Compound & Space group & System & Theory & Remark & Isotropic component of the aluminum-27 hyperfine interaction [MHz] & Axial part b of the aluminum-27 hyperfine interaction (A∥ = A$_{iso}$ + 2b) [MHz] \\
\hline
w-AlN & - & $\mathrm{C_{N}}$-$\mathrm{Li_{Al}}$ associate, charge -2, spin 1/2, about C3v symmetry, nucleus: Al with 4 N at 1.87 to 1.90 Å, 4.25 Å from the atom with the most spin, mean of 6 alike & DD-PBE0 on HSE06 geometries & the isotropic part lacks core polarization & 1.15 & 0.39 \\
ordered Hf$_{0.5}$Zr$_{0.5}$O$_{2}$ & Pc, #7 & $\mathrm{Al_{Zr}}$-$\mathrm{Y_{Hf}}$ associate, polar orthorhombic phase, Hf and Zr in alternate (001) planes, charge -1, spin 1/2, about C1 symmetry, nucleus: Al with 6 O at 1.92 to 2.01 Å, part of the defect, 1.92 Å from the atom with the most spin & r2SCAN on HSE06 geometries & this charge is never the stable one; the isotropic part lacks core polarization & -25.6 & 0.88 \\
tetragonal ZrSiO$_{4}$ & I4$_{1}$/amd, #141 & $\mathrm{Al_{Si}}$ center, charge 0, spin 1/2, about Cs symmetry, nucleus: Al with 4 O at 1.70 to 1.82 Å, part of the defect, 1.82 Å from the atom with the most spin & HSE06 & a lower, rearranged state exists; the isotropic part lacks core polarization & -21.8 & 1.45 \\
α-Al$_{2}$O$_{3}$ & - & $\mathrm{Ir_{i}}$ center, charge +2, spin 1/2, about Ci symmetry, nucleus: Al with 6 O at 1.81 to 2.09 Å, 2.87 Å from the atom with the most spin, mean of 2 alike & PBEsol on HSE06 geometries & the isotropic part lacks core polarization & -2.04 & 0.67 \\